First-principles data

formula & space group & method & result \\
\hline
CoCaSrN2 & C2/m & r2SCAN meta-GGA & mean Sr on-site force constant 111 N/m; mean Ca on-site force constant 117 N/m; mean Co on-site force constant 230 N/m; mean N on-site force constant 162 N/m \\
MgCaTe2 & R-3m & r2SCAN+rVV10 & mean Ca on-site force constant 66 N/m; mean Mg on-site force constant 43 N/m; mean Te on-site force constant 74 N/m \\
Sn3PtBa & I4mm & r2SCAN meta-GGA & mean Ba on-site force constant 57 N/m; mean Pt on-site force constant 125 N/m; mean Sn on-site force constant 100 N/m \\
PrRbTe4 & P4/nbm & r2SCAN+rVV10 & mean Rb on-site force constant 27 N/m; mean Pr on-site force constant 105 N/m; mean Te on-site force constant 81 N/m \\
YZn12 & I4/mmm & r2SCAN meta-GGA & mean Y on-site force constant 110 N/m; mean Zn on-site force constant 83 N/m \\
Ru3ZrBa4O12 & R-3m & r2SCAN meta-GGA & mean Ba on-site force constant 78 N/m; mean Zr on-site force constant 309 N/m; mean Ru on-site force constant 534 N/m; mean O on-site force constant 168 N/m \\
Pd9Si2 & Pnma & r2SCAN meta-GGA & mean Pd on-site force constant 136 N/m; mean Si on-site force constant 139 N/m \\
MoPO4 & Cmcm & r2SCAN+U & mean Mo on-site force constant 355 N/m; mean P on-site force constant 1004 N/m; mean O on-site force constant 356 N/m \\
B2 CoHf & - & r2SCAN meta-GGA & mean Hf on-site force constant 178 N/m; mean Co on-site force constant 110 N/m \\
AlCdIO6 & P-31c & r2SCAN meta-GGA & mean Cd on-site force constant 115 N/m; mean Al on-site force constant 324 N/m; mean I on-site force constant 927 N/m; mean O on-site force constant 261 N/m \\
AgY3GeS7 & P6_3 & r2SCAN meta-GGA & mean Ag on-site force constant 107 N/m; mean Y on-site force constant 101 N/m; mean Ge on-site force constant 268 N/m; mean S on-site force constant 126 N/m \\
Ag2Cr2SbS6 & C2/m & r2SCAN meta-GGA & mean Ag on-site force constant 82 N/m; mean Cr on-site force constant 199 N/m; mean Sb on-site force constant 160 N/m; mean S on-site force constant 140 N/m \\
Mn2CaSb2 & P-3m1 & r2SCAN+rVV10 & mean Ca on-site force constant 59 N/m; mean Mn on-site force constant 84 N/m; mean Sb on-site force constant 115 N/m \\
thiospinel Co2ZnS4 & - & r2SCAN meta-GGA & mean Zn on-site force constant 114 N/m; mean Co on-site force constant 270 N/m; mean S on-site force constant 194 N/m \\
MnGeTeO6 & P312 & r2SCAN+U & mean Mn on-site force constant 99 N/m; mean Ge on-site force constant 440 N/m; mean Te on-site force constant 777 N/m; mean O on-site force constant 256 N/m \\
Cr2Cs6O7 & P2_1/c & r2SCAN+U & mean Cs on-site force constant 41 N/m; mean Cr on-site force constant 499 N/m; mean O on-site force constant 160 N/m \\
MnMgCa2Se4 & P2/m & r2SCAN meta-GGA & mean Ca on-site force constant 83 N/m; mean Mg on-site force constant 55 N/m; mean Mn on-site force constant 49 N/m; mean Se on-site force constant 86 N/m \\
Sr2LaF8 & Immm & r2SCAN meta-GGA & mean Sr on-site force constant 120 N/m; mean La on-site force constant 152 N/m; mean F on-site force constant 73 N/m \\
thorite (ThSiO4) & - & r2SCAN meta-GGA & mean Th on-site force constant 324 N/m; mean Si on-site force constant 701 N/m; mean O on-site force constant 266 N/m \\
Ca2BaSe3 & P-3m1 & r2SCAN+rVV10 & mean Ba on-site force constant 83 N/m; mean Ca on-site force constant 71 N/m; mean Se on-site force constant 75 N/m \\
Rh3YSi2 & Imma & r2SCAN meta-GGA & mean Y on-site force constant 87 N/m; mean Rh on-site force constant 211 N/m; mean Si on-site force constant 200 N/m \\
RbZn2(BO3)Cl2 & R32 & r2SCAN meta-GGA & mean Rb on-site force constant 29 N/m; mean Zn on-site force constant 182 N/m; mean B on-site force constant 633 N/m; mean O on-site force constant 354 N/m; mean Cl on-site force constant 58 N/m \\
BaSiTeO6 & P-31c & r2SCAN meta-GGA & mean Ba on-site force constant 96 N/m; mean Si on-site force constant 445 N/m; mean Te on-site force constant 804 N/m; mean O on-site force constant 270 N/m \\
ZnS & P6_3mc & r2SCAN meta-GGA & mean Zn on-site force constant 113 N/m; mean S on-site force constant 155 N/m \\
Mg5CaP4 & P-3m1 & r2SCAN meta-GGA & mean Ca on-site force constant 74 N/m; mean Mg on-site force constant 93 N/m; mean P on-site force constant 122 N/m \\
double perovskite MoMgSr2O6 & I4/m & r2SCAN meta-GGA & mean Sr on-site force constant 98 N/m; mean Mg on-site force constant 183 N/m; mean Mo on-site force constant 585 N/m; mean O on-site force constant 199 N/m \\
Ga5CuSe8 & P-42m & r2SCAN meta-GGA & mean Cu on-site force constant 64 N/m; mean Ga on-site force constant 149 N/m; mean Se on-site force constant 132 N/m \\
InPtSc & P-62m & r2SCAN meta-GGA & mean Sc on-site force constant 80 N/m; mean Pt on-site force constant 116 N/m; mean In on-site force constant 136 N/m \\
RhTiSi & Pnma & r2SCAN meta-GGA & mean Ti on-site force constant 124 N/m; mean Rh on-site force constant 208 N/m; mean Si on-site force constant 204 N/m \\
AlSc3O6 & R-3 & r2SCAN meta-GGA & mean Sc on-site force constant 284 N/m; mean Al on-site force constant 296 N/m; mean O on-site force constant 220 N/m \\
stibivanite (VSb2O5) & C2/c & r2SCAN+U & mean V on-site force constant 572 N/m; mean Sb on-site force constant 297 N/m; mean O on-site force constant 225 N/m \\
Bi4RuI2 & I4/m & r2SCAN+rVV10 & mean Ru on-site force constant 234 N/m; mean Bi on-site force constant 102 N/m; mean I on-site force constant 33 N/m \\